First-principles data

compound & symmetry & case & theory & remark & highest stable charge [e] & lowest stable charge [e] \\
\hline
Zn7MgSe8 & #216 & Sn-for-Zn substitution, ordered compound, not a random alloy, Wyckoff site 4b, 4 × Se at d_avg = 2.47 Å & r2SCAN with HSE06 band edges & a further charge may be stable & 2 & 0.00 \\
zinc-blende AlP & - & Pb-for-Al substitution & HSE06 & a further charge may be stable; this method missed its lab check & 1 & 0.00 \\
wurtzite BeO & - & Nb-for-Be substitution & HSE06 & - & 3 & -4 \\
HfSiO4 & I41/amd & Au on Si's site & DD-RSH-CAM & a further charge may be stable & 1 & -3 \\